Computed values

Formula; Symmetry; System; Functional; Electron effective mass m* [m_e]
O5WZr; I4mm; -; DFT (PBE); 0.45
RbMg2AsSe; I-4m2; on the lattice of RbCd2AsSe; r2SCAN meta-GGA; 0.17